crystal  space group  system  functional  remark  result
amorphous oxide with a metal composition of In:Ga:Zn = 1:3:6  -  Ga atom (bonded to 4 O; 3.92 Å from the defect) at interstitial H (charge +1; as a hydroxyl; nearest metals Zn at 2.3 Å, Zn at 2.4 Å, Zn at 2.5 Å, Zn at 2.6 Å and In at 2.8 Å)  LAK on r2SCAN geometries  such values missed their lab check; a learned potential made the glass; includes a lasting rearrangement of the glass; the sign means little, as η is near 1  ⁷¹Ga quadrupole coupling constant (C_Q) 14.8 MHz
interstitial H near the a-La2O3/a-SiO2 interface  -  interface 1, depth 4.0 Å into a-La2O3, CN(La) = 1 and CN(O) = 1 for charge +1, CN(La) = 3 for charge -1  HSE06  one site in one model  total spin magnetic moment (q = -1) 0.00 μB; nearest-neighbour distance of the H atom (H–La), q = -1 2.436 angstrom; IAO charge on the hydrogen atom (q = -1) -0.28 e
bixbyite Sc2O3  -  N_i center  HSE06  a lower state may be missing; this method missed its lab check on levels  ZPL (h⁺ capture at q = -1) 2.89 eV; reorganization energy for hole capture by the q = -1 defect 1.41 eV; ⟨ħω⟩ (h⁺ capture, initial q = -1) 87 meV; lower limit of the Huang-Rhys parameter for hole capture at q = -1 16.2; classical NMP hole-capture barrier (initial charge state -1) 0.38 eV; photoluminescence peak energy for radiative recombination of a valence-band hole with the defect in charge state -1 1.47 eV
a-GaZnO (Ga:Zn = 1:2)  -  O atom (neighbours Ga at 1.80 Å (which has 4 O), Ga at 1.83 Å (4 O), Zn at 1.96 Å (4 O)), melt-quench model no. 7, without defects, 1 eV smearing, energy calibration from the experimental ZnO peak position  r2SCAN with half a core hole  such values missed their lab check; a learned potential made the glass  onset energy of the oxygen K-edge NEXAFS spectrum at the 0.25 Mb level 532.94 eV; O K-edge absorption centroid position in the 528–548 eV window 539.33 eV; oxygen K-edge absorption peak energy (1st of 2 peaks) 537.3 eV; energy of the 2nd of 2 maxima in the oxygen K-edge X-ray absorption spectrum 542.5 eV
pristine anatase TiO2(101)  -  ordered monolayer of the alcohol C10H5F17O (R-OH → RO* + H*, R = 1H,1H,2H,2H-perfluorodecyl, H* on a surface anion), 2.07 × 10¹⁴ molecules/cm², 2 per cell  rev-vdW-DF2  not checked against measurements  reaction energy per molecule relative to the uncoated surface and gas-phase molecules (negative = favorable) -1.54 eV; energy change per unit area on reaction of the gas with the uncoated surface (negative if energy is released) -3.2 eV/nm²
dissociation of adsorbed Si2H6 into adsorbed SiH3SiH2 and H on the I-covered, Si-terminated Mo3Si(110) surface (5.9 I nm⁻²)  -  in-plane cell area 1.35 nm²  rev-vdW-DF2  this method missed its lab check on clean surfaces' barriers; getting through the layer probably has a higher barrier; it binds differently on the clean surface  ETS(covered) − ETS(clean), both relative to the gas phase 1.55 eV
a-InGaO (In:Ga = 2:1)  -  Ga atom (bonded to 6 O; to 5 O without the defect; 2.52 Å from the defect) at an O vacancy holding two H (charge +2; as one H on metal and a hydroxyl; the missing O was bonded to 1 In and 2 Ga; nearest metals Ga at 1.8 Å, Ga at 2.0 Å, In at 2.6 Å, In at 3.3 Å and In at 3.3 Å)  r2SCAN  not checked against measurements; a learned potential made the glass; includes a lasting rearrangement of the glass; without the cell's charged background, about 0.2 eV higher per unit of positive charge; with the core hole its sign may differ  Ga 1s BE shift (initial state only) vs. mean Ga BE of the defect-free film -0.05 eV; ΔEB(Ga 1s, initial state) with respect to the same site in the defect-free cell -0.02 eV
MgO  -  Ag_Mg center, charge +2, spin 1/2, about D4h symmetry, nucleus: Mg with 6 O at 2.05 to 2.17 Å, 3.03 Å from the atom with the most spin, mean of 8 alike  r2SCAN on HSE06 geometries  -  Voronoi atomic spin population ρ -0.002 electrons
ZnO  -  Cu_Zn-Ga_Zn complex, charge +1, spin 1/2, about C1 symmetry, nucleus: Zn with 4 O at 1.96 to 1.99 Å, 3.17 Å from the atom with the most spin  HSE06  -  ⁶⁷Zn quadrupolar coupling constant CQ -3.37 MHz; electric field gradient asymmetry parameter 0.86; Voronoi atomic spin population ρ 0.001 electrons; d contribution to the site's PAW-sphere spin magnetisation 0.001 electrons
Ge(111), with one H on each top Ge atom  -  gain peak (mostly the symmetric C-H stretch of CH3 bonded to N) in the infrared difference spectrum (after less before, reacting groups only, field normal to the surface, 20 cm-1 line width) of the step Ge-H* + Hf(NMe2)4 → Ge-Hf(NMe2)3* + HNMe2, 1.2 nm² cell  r2SCAN+rVV10  not checked against measurements; the product may have lower forms  ΔIIR gained per cell (equal-height single line) 65 km/mol
tetragonal SrTiO3  I4/mcm  vacancy of Ti, net spin 1 μB at charge -1 and 0 μB at charge -2, in a metastable form at charge -2  DD-r2SCAN + one-dimensional multiphonon theory with HSE06 coupling  one charge is never the lowest (negative U); depends on the cell's size; may include a distortion of the host itself; from an extrapolated curve; other routes probably dominate; depends on where the coupling is taken; such values missed their lab check badly, and real capture can be far faster  direct multiphonon hole capture cross-section at room temperature, charge state -2 1.1e-17 cm²
amorphous Ta3N5  -  reaction Ta-N + HCl → Ta-Cl + H-N of one molecule with one Ta-N bond, lowest found in a search over such bonds  r2SCAN on r2SCAN+rVV10 geometries  the same calculation in r2SCAN+rVV10 missed its lab check on reaction energies; a learned potential made the glass; the search is unsure in glasses with a metal; the attacked bond doesn't fully break  reaction energy ΔE referenced to the isolated molecule and the bare glass, negative if favorable -0.69 eV
theta-Al2O3  -  Vac_Al center, Al site in a shell of 4 O, mean radius 1.77 Å, charge states 0 and -1 with net moments of 3 μB and 2 μB respectively  r2SCAN  the spin is unsure  configuration coordinate displacement ΔQ for the 0/-1 transition 1.42 amu^½ Å; maximum atomic displacement between charge states 0 and -1 0.14 angstrom
TiSi  Pnma, orthorhombic  decohesion between adjacent (100) planes, FeB-type structure, axes b < c < a, with a stepped cut in a cell of 4.99 × 7.26 Å  PBEsol on rescaled r2SCAN geometries  not checked against measurements; may be of another magnetic state  relaxed work of separation W_sep for the lowest-energy structure found with r2SCAN (both surfaces combined) 5.19 J m-2
a-GaZnO (Ga:Zn = 1:5)  -  Ga atom (bonded to 4 O; 3.76 Å from the defect) at an O vacancy holding one H (charge +1; as H on metal; the missing O was bonded to 1 Ga and 3 Zn; nearest metals Ga at 1.8 Å, Zn at 2.1 Å, Zn at 2.6 Å, Zn at 2.8 Å and Ga at 3.2 Å)  HSE06 on r2SCAN geometries  such values missed their lab check; a learned potential made the glass; the sign means little, as η is near 1  ⁷¹Ga quadrupole coupling constant (C_Q) 9.5 MHz
cubic Y2O3  -  F_O-Zr_Y complex, global-minimum configuration found for each charge state  HSE06  the supercell may bias an open shell's anisotropy; not checked against measurements  (0/-1) charge transition level above the VBM at -1.5% hydrostatic volume change 5.331 eV; (0/-1) charge transition level above the VBM at +1.5% hydrostatic volume change 5.249 eV; ε(0/-1) − E_VBM at -2% (001) biaxial strain, lowest-energy orientation 5.329 eV; ε(0/-1) − E_VBM at +2% (001) biaxial strain, lowest-energy orientation 5.192 eV; thermodynamic transition level (0/-1) relative to the valence band maximum, uniaxial stress along [110] giving -1% strain, energetically preferred orientation 5.303 eV; thermodynamic transition level (0/-1) relative to the valence band maximum, uniaxial stress along [110] giving +1% strain, energetically preferred orientation 5.267 eV
gas-phase abstraction SiH(N(CH3)2)3 + Br → Si(N(CH3)2)3 + HBr  -  -  PW6B95-D3(BJ)//ωB97X-D3(BJ)  -  molar reaction enthalpy ΔrH at T = 298 K 25.2 kJ/mol
amorphous In-Ga-Zn oxide (In:Ga:Zn = 3:2:1)  -  In atom (bonded to 5 O; 2.69 Å from the defect) at interstitial H (charge -1; as a hydroxyl; nearest metals Ga at 2.6 Å, In at 2.7 Å, In at 2.8 Å, In at 3.0 Å and In at 3.4 Å)  r2SCAN  such values missed their lab check, which had only other elements; a learned potential made the glass; it may ionize in a larger cell; metals trap two of the electrons, and in HSE06 such forms are almost never as stable as charge +1  C_Q(¹¹⁵In) -315 MHz; quadrupolar asymmetry parameter ηQ 0.86
amorphous oxide with a metal composition of In:Ga:Zn = 10:1:1  -  O atom (bonded to 4 In at 2.13 to 2.30 Å), quenched structure 6, no defects  LAK on r2SCAN geometries  such values missed their lab check; a learned potential made the glass  C_Q(¹⁷O) -1.27 MHz
gaseous MnI(CO)4  -  name: tetracarbonyliodomanganese  binary-encounter-Bethe (BEB) theory on G0W0 levels//ωB97X-D3(BJ)  not checked against measurements  maximum of the total ionization cross section σ_ion(E) for electron collisions 20.4 Å²; electron ionization (EI) cross-section peak energy 86 eV
amorphous In-Zn oxide (In:Zn = 1:2)  -  O atom (of a hydroxyl; neighbours In at 2.22 Å (which has 6 O), In at 2.23 Å (6 O); H at 0.968 Å; 0.97 Å from the defect) at interstitial H (charge -1; as a hydroxyl; nearest metals In at 2.5 Å, In at 2.6 Å, In at 2.8 Å, In at 2.9 Å and In at 3.3 Å)  HSE06 ΔSCF on r2SCAN geometries  a learned potential made the glass; metals trap two of the electrons, and in HSE06 such forms are almost never as stable as charge +1; includes a lasting rearrangement of the glass; without the cell's charged background, about 0.2 eV higher per unit of positive charge  O 1s XPS binding energy shift vs. the mean over O atoms in the defect-free film 1.48 eV
gaseous InCl(NMe2)  -  name: chloro(dimethylamido)indium  G0W0@ωB97X-D3(BJ)//ωB97X-D3(BJ)  not checked against measurements  EB of occupied level 19 (numbered from the HOMO, degenerate levels grouped) 23.8 eV; EB of occupied level 20 (numbered from the HOMO, degenerate levels grouped) 24.0 eV; EB of occupied level 21 (numbered from the HOMO, degenerate levels grouped) 28.3 eV; EB of occupied level 22 (numbered from the HOMO, degenerate levels grouped) 29.2 eV
OsSi  Pm-3m, cubic  free-standing [111] NW (diameter 0.94 nm), 28 atoms per unit cell, composition Os14Si14  RPBE on rescaled r2SCAN geometries  this method missed its lab check on elements' work functions  workfunction ϕ 4.78 eV
ordered Hf0.5Zr0.5O2  Pc, monoclinic  Al_Zr-N_O complex, polar orthorhombic phase, alternating Hf and Zr (001) planes, +1 charge state, 3-fold coordinated O site, C1 symmetry  RPBE at r2SCAN's lattice  -  N–O bond length at the defect 1.429 angstrom; mean Al–O distance (defect Al to 2 O neighbours) 1.847 angstrom